formula & system & functional & remark & quadrupole coupling C_Q of ²H [MHz] & field-gradient asymmetry η \\
\hline
amorphous In-Zn oxide (In:Zn = 2:1) & H atom (neighbours In at 1.84 Å (which has 5 O), In at 1.96 Å (5 O); nearest O at 2.72 and 2.77 Å) at interstitial H (charge -1; as H on metal; nearest metals In at 1.8 Å, In at 2.0 Å, Zn at 2.9 Å, Zn at 3.1 Å and In at 3.4 Å) & HSE06 on r2SCAN geometries & such values missed their lab check, which had only other elements; a learned potential made the glass; usually not the lowest form at this charge & 0.069 & 0.07 \\
non-crystalline In-Ga oxide of metal composition In:Ga = 2:1 & H atom (neighbours In at 1.83 Å (which has 4 O), In at 2.37 Å (5 O); nearest O at 2.59 and 2.63 Å) at an O vacancy holding one H (charge -1; as H on metal; the missing O was bonded to 4 In; nearest metals In at 2.0 Å, In at 2.2 Å, In at 2.4 Å, In at 2.6 Å and Ga at 3.4 Å) & r2SCAN & such values missed their lab check, which had only other elements; a learned potential made the glass; it may ionize in a larger cell; metals trap two of the electrons, and in HSE06 such forms are almost never as stable as charge +1; includes a lasting rearrangement of the glass & 0.051 & 0.17 \\
amorphous In-Ga-Zn oxide (In:Ga:Zn = 10:1:1) & H atom (of a hydroxyl; nearest O at 0.968 and 2.60 Å; its O has Zn at 2.05 Å (which has 5 O), In at 2.26 Å (6 O), In at 2.27 Å (6 O)) at interstitial H (charge +1; as a hydroxyl; nearest metals Zn at 2.5 Å, In at 2.7 Å, In at 2.8 Å, In at 2.8 Å and In at 3.4 Å) & LAK on r2SCAN geometries & such values missed their lab check, which had only other elements; a learned potential made the glass & 0.299 & 0.03 \\
non-crystalline In-Zn oxide of metal composition In:Zn = 5:1 & H atom (neighbours In at 2.01 Å (which has 4 O), In at 2.06 Å (5 O); nearest O at 2.57 and 2.58 Å) at an O vacancy holding one H (charge -1; as H on metal; the missing O was bonded to 3 In; nearest metals In at 1.7 Å, In at 2.0 Å, In at 2.3 Å, In at 2.9 Å and Zn at 3.4 Å) & HSE06 on r2SCAN geometries & such values missed their lab check, which had only other elements; a learned potential made the glass; the structure isn't a minimum in HSE06; it may ionize in a larger cell; metals trap two of the electrons, and in HSE06 such forms are almost never as stable as charge +1 & 0.024 & 0.69 \\
a-In–Ga–Zn–O with cation ratio In:Ga:Zn = 3:1:1 & H atom (neighbours In at 1.84 Å (which has 5 O), In at 1.97 Å (5 O), In at 2.38 Å (5 O); nearest O at 2.35 and 2.51 Å) at an O vacancy with one H 3.6 Å away (charge -1; as H on metal; the missing O was bonded to 3 In; the metals nearest to the vacant site are Ga at 1.7 Å, In at 1.7 Å, In at 2.3 Å, In at 3.1 Å and In at 3.1 Å) & HSE06 on r2SCAN geometries & such values missed their lab check, which had only other elements; a learned potential made the glass; it may ionize in a larger cell; metals trap two of the electrons, and in HSE06 such forms are almost never as stable as charge +1 & 0.047 & 0.72 \\
a-In–Ga–Zn–O with cation ratio In:Ga:Zn = 3:2:1 & H atom (neighbours In at 1.69 Å (which has 4 O); nearest O at 2.07 and 2.71 Å) at an O vacancy holding one H (charge -1; as H on metal; the missing O was bonded to 2 In and 2 Ga; nearest metals Ga at 1.6 Å, Ga at 1.7 Å, In at 2.5 Å, In at 2.9 Å and In at 3.5 Å) & LAK on r2SCAN geometries & such values missed their lab check, which had only other elements; a learned potential made the glass; metals trap two of the electrons, and in HSE06 such forms are almost never as stable as charge +1; includes a lasting rearrangement of the glass & 0.072 & 0.07 \\
non-crystalline Ga-Zn oxide of metal composition Ga:Zn = 1:5 & H atom (neighbours Ga at 1.59 Å (which has 3 O), Zn at 1.96 Å (4 O); nearest O at 2.42 and 2.55 Å) at an O vacancy holding one H (charge -1; as H on metal; the missing O was bonded to 1 Ga and 3 Zn; nearest metals Ga at 1.7 Å, Zn at 1.8 Å, Zn at 2.3 Å, Zn at 2.6 Å and Zn at 3.1 Å) & LAK on r2SCAN geometries & such values missed their lab check, which had only other elements; a learned potential made the glass; it may ionize in a larger cell; metals trap two of the electrons, and in HSE06 such forms are almost never as stable as charge +1 & 0.078 & 0.10 \\
a-In–Ga–Zn–O with cation ratio In:Ga:Zn = 2:1:1 & H atom (of a hydroxyl; nearest O at 0.973 and 2.26 Å; its O has In at 2.18 Å (which has 5 O), In at 2.30 Å (6 O), In at 2.31 Å (5 O); H at 2.28 Å) at an O vacancy holding two H (charge +2; as one H on metal and a hydroxyl; the missing O was bonded to 1 In, 2 Ga and 1 Zn; nearest metals Ga at 1.7 Å, Zn at 2.0 Å, In at 2.2 Å, Ga at 2.9 Å and In at 3.8 Å) & r2SCAN & such values missed their lab check, which had only other elements; a learned potential made the glass & 0.275 & 0.02 \\
amorphous In-Ga oxide (In:Ga = 1:5) & H atom (neighbours Ga at 1.53 Å (which has 3 O); nearest O at 2.56 and 2.62 Å) at an O vacancy holding one H (charge -1; as H on metal; the missing O was bonded to 3 Ga; nearest metals Ga at 1.8 Å, Ga at 1.8 Å, Ga at 2.0 Å, Ga at 3.3 Å and Ga at 3.6 Å) & LAK on r2SCAN geometries & such values missed their lab check, which had only other elements; a learned potential made the glass; metals trap two of the electrons, and in HSE06 such forms are almost never as stable as charge +1 & 0.089 & 0.06 \\
non-crystalline In-Zn oxide of metal composition In:Zn = 1:3 & H atom (of a hydroxyl; nearest O at 0.967 and 2.06 Å; its O has Zn at 1.92 Å (which has 4 O), Zn at 2.13 Å (4 O)) at interstitial H (charge -1; as a hydroxyl; nearest metals Zn at 2.5 Å, Zn at 2.6 Å, Zn at 2.7 Å, Zn at 2.7 Å and In at 2.9 Å) & r2SCAN & such values missed their lab check, which had only other elements; a learned potential made the glass; it may ionize in a larger cell; metals trap two of the electrons, and in HSE06 such forms are almost never as stable as charge +1; includes a lasting rearrangement of the glass & 0.288 & 0.04 \\
a-In–Ga–Zn–O with cation ratio In:Ga:Zn = 2:3:1 & H atom (neighbours Ga at 1.62 Å (which has 3 O), In at 1.98 Å (5 O); nearest O at 2.77 and 2.77 Å) at an O vacancy holding one H (charge +1; as H on metal; the missing O was bonded to 1 In and 2 Ga; nearest metals Ga at 1.8 Å, In at 1.9 Å, Ga at 2.8 Å, Ga at 3.3 Å and Ga at 3.4 Å) & LAK on r2SCAN geometries & such values missed their lab check, which had only other elements; a learned potential made the glass & 0.081 & 0.21 \\
non-crystalline Ga-Zn oxide of metal composition Ga:Zn = 2:1 & H atom (neighbours Ga at 1.55 Å (which has 3 O), Ga at 2.17 Å (4 O); nearest O at 2.42 and 2.63 Å) at an O vacancy with one H 3.4 Å away (charge +1; as H on metal; the missing O was bonded to 2 Ga and 1 Zn; the metals nearest to the vacant site are Ga at 1.7 Å, Ga at 2.0 Å, Zn at 2.1 Å, Ga at 3.3 Å and Zn at 3.4 Å) & LAK on r2SCAN geometries & such values missed their lab check, which had only other elements; a learned potential made the glass & 0.077 & 0.16 \\
a-In–Ga–Zn–O with cation ratio In:Ga:Zn = 3:1:2 & H atom (of a hydroxyl; nearest O at 0.973 and 1.85 Å; its O has Ga at 1.89 Å (which has 5 O), In at 2.27 Å (5 O)) at interstitial H (charge -1; as a hydroxyl; nearest metals Ga at 2.4 Å, Ga at 2.5 Å, In at 2.6 Å, In at 2.7 Å and Zn at 3.2 Å) & r2SCAN & such values missed their lab check, which had only other elements; a learned potential made the glass; it may ionize in a larger cell; metals trap two of the electrons, and in HSE06 such forms are almost never as stable as charge +1 & 0.262 & 0.09 \\
amorphous In-Ga oxide (In:Ga = 1:2) & H atom (neighbours Ga at 1.51 Å (which has 3 O); nearest O at 2.56 and 2.58 Å) at an O vacancy holding one H (charge -1; as H on metal; the missing O was bonded to 1 In and 2 Ga; nearest metals Ga at 1.7 Å, Ga at 1.9 Å, In at 2.2 Å, In at 3.2 Å and Ga at 3.5 Å) & r2SCAN & such values missed their lab check, which had only other elements; a learned potential made the glass; the structure isn't a minimum in HSE06; metals trap two of the electrons, and in HSE06 such forms are almost never as stable as charge +1 & 0.087 & 0.04 \\
amorphous InGaZnO4 with a low mass density of 5.53 g cm⁻³ & H atom (of a hydroxyl; nearest O at 0.968 and 2.40 Å; its O has In at 2.09 Å (which has 5 O), In at 2.18 Å (5 O)) at interstitial H (charge +1; as a hydroxyl; nearest metals In at 2.5 Å, In at 2.6 Å, Ga at 2.9 Å, In at 3.2 Å and In at 3.5 Å) & r2SCAN & such values missed their lab check, which had only other elements; a learned potential made the glass & 0.295 & 0.09 \\
non-crystalline Ga-Zn oxide of metal composition Ga:Zn = 1:2 & H atom (neighbours Ga at 1.66 Å (which has 3 O), Zn at 1.76 Å (3 O); nearest O at 2.64 and 2.77 Å) at an O vacancy holding one H (charge +1; as H on metal; the missing O was bonded to 1 Ga and 2 Zn; nearest metals Ga at 1.7 Å, Zn at 1.9 Å, Zn at 3.3 Å, Zn at 3.3 Å and Ga at 3.3 Å) & r2SCAN & such values missed their lab check, which had only other elements; a learned potential made the glass & 0.080 & 0.12 \\